Computed values

compound  space group  system  functional  remark  result
Al(CH$_3$)$_3$ adsorbed on Al/Ni-terminated NiAl(110) precovered with 3.0 Me-amd per nm²  -  1.64 nm² cell, Me-amd: N,N'-dimethylacetamidinate  optB88-vdW//rev-vdW-DF2  the same calculation in rev-vdW-DF2 missed its lab check on clean surfaces; the clean surface's cell may differ in width; it binds differently on the clean surface  ΔΔE_ads vs. clean surface (positive = weaker binding) 0.33 eV
F-terminated amorphous Al$_2$O$_3$ (7.2 F nm⁻²)  -  O atom (bonded to C; one of 5 alike) of intact adsorbed W(CO)6, 0.90 nm⁻² coverage  HSE06 ΔSCF on r2SCAN+rVV10 geometries  its lab check passed, but had no case like this; one small patch, and a learned potential made the glass; the surface is metastable, as it has a lower form  O 1s BE (vs. E$_{vac}$ of the adsorbate-free surface, one-point calibration to experiment) 540.10 eV; ΔBE(O 1s) vs. the substrate peak 2.38 eV
gas-phase IrCl₃ + Al(C₂H₅)₃ ligand-exchange product complex before dissociation into Ir(C₂H₅)Cl₂ and Al(C₂H₅)₂Cl  -  triplet  ωB97M-V//ωB97X-D3(BJ)  not checked against measurements; strong spin-orbit coupling is left out  enthalpy minus the summed enthalpies of the isolated reactants, all at 298 K -306.5 kJ/mol
fluorinated TiO$_2$(101) (anatase) bearing 5.2 terminal F/nm² and 5.2 bridging F/nm²  -  etch step *TiF + *O + HF(g) + H2O(g) → *TiF-F + *O-H + H2O(g), where F is shared with Ti (HF splitting its H-F bond over TiF and O, with H2O as the proton's relay), at a site with one Ti that starts bonded to O at 1.86, O at 1.93, O at 1.93, O at 1.96, O at 2.00 and F at 1.98 Å, 1.16 nm² cell  r2SCAN+rVV10  not checked against measurements; the product is barely a minimum  ΔE (separated reactants → adsorbed products) -0.41 eV; desorption energy E$_{des}$ of the volatile product 0.80 eV
H-covered Si(001)-2×1, strained by −3.0% in its plane  -  neutral Bi atom on Si's site, 2.22 nm² cell  RPBE//r2SCAN+rVV10  r2SCAN+rVV10 missed its lab check; a state is metallic, and so sensitive to the k-mesh  segregation energy from the ninth atomic layer to the top atomic layer, with that site's H gone to the gas as ½ H2 (negative if favourable) -1.95 eV
ZrSi$_2$  Cmcm, orthorhombic  migration of the chlorine interstitial, kick-out configuration with Cl in place of Si at the energy minimum, transport along the fastest axis [100]  RPBE + harmonic transition-state theory on rescaled r2SCAN geometries and vibrations  not checked against measurements; one saddle of the network is mostly a move of host atoms, with an assumed prefactor; most of the impurity would be trapped at vacancies, so a measured diffusivity would be lower; reaching this path from the most stable site may cost more  log₁₀ D (D in m²/s) at 100 °C -21.9; log₁₀ D (D in m²/s) at 400 °C -15.3; log₁₀ D (D in m²/s) at 800 °C -12.2; activation energy for diffusion from the Arrhenius slope at 400 °C 1.10 eV; base-10 logarithm of the Arrhenius prefactor for diffusion in m²/s at 400 °C -7.0
a shorted capacitor of polar (Pca21) Hf0.5Zr0.5O2 (001) between N-ended TiN(111) electrodes  -  8 cation planes thick, ordered alloy, rock-salt TiN strained to fit the film, abrupt single-domain model, polarization counted from cubic fluorite, with 1/2 O removed for each outermost cation at its top interface  PBEsol with a finer k-mesh on r2SCAN+rVV10 geometries  not checked against measurements; an electrode reconstructed  excess energy of the P↑ state over the P↓ state 0.20 J/m^2
cyclo[C(CO)CHCHCHCH] adsorbed on Pt(111)  -  -  detailed balance with unit sticking on RPBE//rev-vdW-DF2  the same calculation in rev-vdW-DF2 missed its lab check on binding energies  common logarithm of the desorption rate coefficient k$_{des}$ in s⁻¹ at 200 °C 4.7; common logarithm of the desorption rate coefficient k$_{des}$ in s⁻¹ at 300 °C 7.3; common logarithm of the desorption rate coefficient k$_{des}$ in s⁻¹ at 400 °C 9.1
initially bare, fully dehydroxylated (siloxane-bridged) α-quartz SiO$_2$(0001) after loss of 3.5 O/nm² and uptake of 2 F per O lost  -  reaction O(surface) + 2 HF(g) → 2 F(surface) + H2O(g), 1.44 nm² surface cell  HSE06//r2SCAN+rVV10  not checked against measurements; a rebuilt layer, which a real surface needn't reach  average reaction energy from 2.8 per nm² to this coverage -1.23 eV
Al(N(CH₃)₂)3* + RuCl₂(CO)₃* → Al(N(CH₃)₂)3Cl* + RuCl(CO)₃* on the Al/Ru-terminated RuAl(110) surface  -  -  harmonic transition-state theory on optB88-vdW//rev-vdW-DF2  the same calculation in rev-vdW-DF2 missed its lab check on barriers; the saddle is only one stage's, and another may be higher; a much lower path may exist; DFT didn't follow the whole path  log10(k$_f$/s⁻¹) at 200 °C, per site at unit coverages -17.4; log10(k$_f$/s⁻¹) at 300 °C, per site at unit coverages -12.1; log10(k$_f$/s⁻¹) at 400 °C, per site at unit coverages -8.3; log10 of the reverse reaction rate per site in s⁻¹ at unit coverages and 300 °C -14.8
gas-phase insertion pathway from Sn(CH$_3$)$_4$ + GeH$_2$ to Sn(GeH$_2$CH$_3$)(CH$_3$)$_3$  -  -  r2SCAN-D4//ωB97X-D3(BJ)  the same calculation in ωB97M-V missed its lab check on activation energies  ΔH‡ (298 K, singlet path, vs. separated reactants) -17.7 kJ/mol
dissociation step *CCH$_2$CCHCHCC → *CCHCHCC + *CH$_2$C on the (100) facet of Ir  -  -  harmonic transition-state theory on RPBE//rev-vdW-DF2  the barrier may be too low, as DFT didn't follow the whole path  base-10 logarithm of the forward reaction rate constant in s⁻¹ at 200 °C 2.9; base-10 logarithm of the forward reaction rate constant in s⁻¹ at 300 °C 4.9; base-10 logarithm of the forward reaction rate constant in s⁻¹ at 400 °C 6.2; log10 of the reverse reaction rate per site in s⁻¹ at unit coverages and 300 °C 5.2
binding of neutral C$_5$H$_8$O$_2$ to [Ti(C$_5$H$_7$O$_2$)(OH)$_3$(H$_2$O)] in water yielding [TiO(C$_5$H$_7$O$_2$)$_2$(H$_2$O)] and 2 H$_2$O  -  ligand, in any protonation state: acetylacetonate  r2SCAN-D4/SMD//B3LYP-D4 with no outer waters  not checked against measurements, and ωB97M-V/SMD's mean absolute error on binding constants is 9.3 log units  log K at 25 °C 4.5
monoclinic ZrO$_2$  -  chlorine–oxygen complex (Cl$_{\mathrm{O}}$–O$_{\mathrm{i}}$), charge -2, spin 1/2, on the O site with 3 Zr at a mean 2.09 Å, about C1 symmetry, nucleus: Zr with 7 O at 2.05 to 2.21 Å, 3.38 Å from the atom with the most spin  HSE06 hybrid DFT  hardly checked against measurements for such a metal; much of the isotropic part may be the PAW potential's error; the isotropic part is numerically unsure by about 3 MHz; the orbital term is left out, and may be large; the isotropic part lacks core polarization  a$_{iso}$(⁹¹Zr) -5.72 MHz
Si(111) with adsorbed H covering the rest of the surface  -  band of the Si-Si stretch of SiH2 bonded to two Si (mixed with the Si-Si stretch of SiH3 bonded to Si; one mode per cell) at the reacting site after the step Si2H6(g) → Si2H5* + H* (at two neighbouring top atoms (bare Si and bare Si)), cell area 1.2 nm²  r2SCAN+rVV10  not checked against measurements; the product may have lower forms  out-of-plane IR intensity per cell 0.1 km/mol
low-density amorphous structure of InGaZnO$_4$ at 5.53 grams per cubic centimetre  -  Zn atom (bonded to 4 O; 3.84 Å from the defect) at interstitial H (charge +1; as a hydroxyl; nearest metals Zn at 2.4 Å, Ga at 2.7 Å, Zn at 2.8 Å, Ga at 2.8 Å and Zn at 2.9 Å)  r2SCAN meta-GGA  such values missed their lab check; a learned potential made the glass; the sign means little, as η is near 1  C_Q(⁶⁷Zn) -35.5 MHz; electric-field-gradient (EFG) asymmetry η 0.92